compound  symmetry  system  method  remark  result
CsAsTe2  R3m  -  GGA-PBEsol  doubtful  mean electronic dielectric constant ε∞ 15.62; zero-frequency electronic refractive index (directional average) 3.953
La2Ni3Ge  P-6m2  +0.5% biaxial strain in the (0001) plane  MS0  -  DOS within ~0.2 eV of EF 0.653 states/eV per atom; E(ε) − E(0) 0.601 meV atom⁻¹; average in-plane normal stress (+ tensile, − compressive) 0.858 GPa
GaAl3N4  P3m1  +1.5% uniaxial deformation along [0001], cell otherwise fixed  GGA-PBEsol  -  E(ε) − E(0) 2.566 meV atom⁻¹; uniaxial stress (tension positive) 5.523 GPa
Ba4As2ClBr  P2/m  keeping the Sr4As2ClBr lattice  r2SCAN+rVV10+SOC  -  calculated band gap Eg 0.79 eV
PNO2F6  Cmmm  at a pressure of 0.5 GPa  r2SCAN+D3(BJ)  without LO-TO splitting  maximum zone-center phonon frequency (no LO-TO splitting) 2455 cm⁻¹
ZnSe  Fm-3m  (001)-plane biaxial strain: +2%  DFT-LDA  -  DOS within ~0.2 eV of EF 0.357 states/eV per atom; average Fermi velocity 5.011 10⁵ m/s; E(ε) − E(0) 6.926 meV atom⁻¹; average in-plane normal stress (+ tensile, − compressive) 2.942 GPa
Sr2Ag2PSb  Amm2  -  HSE06 hybrid DFT  doubtful  calculated band gap Eg 0.23 eV
MgZr2Ti  P4/mmm  -  RPA@r2SCAN  -  formation enthalpy 0.01 eV per atom
In4AlP4As  Imm2  -  HSE06 hybrid DFT  -  unit-cell parameter a 4.132 angstrom; lattice parameter b 4.143 angstrom; lattice parameter c 29.30 angstrom; theoretical density 4.536 g/cc; mean distance to the closest neighbouring atom 2.515 angstrom; shortest bond length from Al to its first coordination sphere 2.420 angstrom
BeCdSe2  Pmn2_1  -  HSE06 hybrid DFT  -  calculated band gap Eg 2.39 eV
SrGa4Se7  C2/c  -  GGA-PBEsol  -  hole effective mass (harmonic mean over directions) 1.003 m₀; arithmetic mean of the Voigt and Reuss shear moduli 14.28 GPa; isotropic Young's modulus in the Voigt–Reuss–Hill (VRH) scheme 37.14 GPa; Poisson's ratio νH in the Hill approximation 0.301; longitudinal sound velocity vl (polycrystalline) 3.300 km/s
LuBS3  C2/m  -  PET-OMAD-S (machine-learned potential)  -  formation enthalpy -1.03 eV per atom
InGa4P5  R3m  -  r2SCAN meta-GGA  -  formation enthalpy -0.47 eV per atom
CaYSn2  P4/mmm  -  HSEsol  -  arithmetic mean of the Voigt and Reuss shear moduli 27.67 GPa; isotropic Young's modulus in the Voigt–Reuss–Hill (VRH) scheme 71.22 GPa; elastic stiffness constant C11 78.97 GPa; elastic stiffness constant C12 39.02 GPa; elastic stiffness constant C13 39.07 GPa; elastic stiffness constant C33 116.8 GPa
H6O2ICl  R3m  (0001)-plane biaxial strain: -1%  r2SCAN+D3(BJ)  -  lowest zone-centre optic mode frequency (negative when imaginary) 68.75 cm⁻¹
Sc4SiGeS2  I-4m2  -  r2SCAN+SOC  -  formation enthalpy -1.52 eV per atom